Simulation summary

Compound  Space group  Functional  Remark  ΔE<sub>mix</sub> vs. Fm-3m PbSe and Fm-3m MgSe [meV per atom]
MgPb<sub>3</sub>Se<sub>4</sub>  Pm-3m, cubic  PET-OMat-S (machine-learned potential)  doubtful: the cell and its end members may not have kept one structure  85.08
MgPbSe2  P4/mmm  DFT (PBE)  doubtful: it includes the strain energy of another functional's geometry  128.7